First-principles data

crystal  symmetry  theory  frequency of the lowest Γ-point optical mode (negative values denote imaginary frequencies) [cm⁻¹]
monoclinic TiW  P21/m  PET-MAD-S 1.6 (machine-learned potential)  128.6
hexagonal AgInSb2  P-6m2  LDA  38.14